Calculated properties

ordered W0.5Mo0.5O3, freestanding sheet, ε_biax = -1% in plane; GGA-PBEsol (remark: doubtful); work function: 8.41 eV